Calculated properties

Calculations on ZrGa on GaSb(001) with r2SCAN meta-GGA yield an interfacial energy of 0.71 J m⁻². Calculations on an AgGaTe2(110)/CuAlTe2(110) junction with r²SCAN+rVV10 yield a W_sep of 0.90 J m⁻², a min. cross-interface atomic distance of 2.56 Å and an interface dipole of -0.05 eV. Calculations on the a-HfO2/Bi3Fe interface with r2SCAN meta-GGA (remark: a learned potential made the glass; this method failed a lab check: effective work function on HfO₂) yield an effective metal work function of 4.366 eV. With r2SCAN meta-GGA, we obtain for IrMn on amorphous SiO2 (remark: a learned potential made the glass) an effective metal work function of 4.645 eV, an electrode work function (WF) after interface cleavage of 4.862 eV and an unrelaxed Wad of 0.851 J m⁻².